Simulation summary

- MgHgO2 (R-3m), at 16 GPa: optB88-vdW volume 12.1 Å^3/atom
- In2GaAlP4 (Cm), -3.6% biaxial strain in the (100) plane: evGW0@PBEsol computed E_g 1.45 eV [experimental value: unstrained Al0.25Ga0.25In0.5P (alloy, F-43m): band gap = 2.25 eV (disordered alloy, at direct-indirect crossover composition)]
- RuCuAl (Fmmm): HSE06 DOS within ~0.2 eV of E_F 0.293 states/eV per atom
- Pd2FeAu (P4/mmm): PBEsol (remark: without LO-TO splitting) highest Γ-point phonon frequency 257 cm^-1
- Sn3C5 (P-43m): PBEsol volume 12.8 Å^3/atom
- NaSrBi (F-43m): PET-MAD-S 1.6 (machine-learned potential) Voigt–Reuss–Hill shear modulus 13.15 GPa, aggregate Young's modulus Y (VRH) 32.78 GPa, elastic constant C11 42.37 GPa, elastic constant C12 11.07 GPa, elastic constant C44 11.71 GPa, Hill-averaged Poisson ratio 0.246
- InGa2 (I4/mmm): r²SCAN+SOC DOS within ~0.2 eV of E_F 0.354 states/eV per atom, Fermi velocity averaged over the Fermi surface 12.19 10⁵ m/s
- WRu3N4 (Pmm2): PBEsol E_form 0.22 eV per atom
- Sc2In2AlN5 (R3m), at 2 GPa: r2SCAN lattice parameter a 3.170 Å, cell parameter along the c axis 38.47 Å, theoretical density 6.197 g/cm3, ⟨d_NN⟩ 2.209 Å, distance from indium to the closest atom in its first coordination shell 2.286 Å, largest In–ligand distance in the first coordination shell 2.316 Å
- CdIn4Sb4Se (R3m): PBEsol E_form -0.16 eV per atom
- ZnHg3Se4 (I-42m): PBEsol wavenumber of the lowest-lying optical phonon at the Brillouin zone centre (negative if imaginary) 23.01 cm^-1, lattice thermal conductivity at room temperature, averaged over x, y and z 0.996 W/(m·K), basal-plane (⊥ c) lattice thermal conductivity at room temperature 1.047 W/(m·K), c-axis phonon thermal conductivity κ_ph at room temperature 0.893 W/(m·K), directionally averaged lattice thermal conductivity at room temperature without isotope scattering 0.998 W/(m·K)
- CsKNaSb (P-3m1): PBEsol (remark: without LO-TO splitting) highest Γ-point phonon frequency 145 cm^-1
- Hf3MoRu2 (P4/mmm): HSE12s compression modulus 198 GPa
- Cd4SbAsBr2 (I-4), on the lattice of Cd4SbAsI2: r2SCAN (remark: without LO-TO splitting) highest Γ-point phonon frequency 216 cm^-1
- BaZn2AlGe (Imm2): mBEEF computed E_g 0.00 eV
- KNaCdSn (F-43m): PBEsol DOS within ~0.2 eV of E_F 0.135 states/eV per atom, Voigt–Reuss–Hill shear modulus 13.05 GPa, aggregate Young's modulus Y (VRH) 33.33 GPa, elastic constant C11 42.78 GPa, elastic constant C12 15.94 GPa, elastic constant C44 12.81 GPa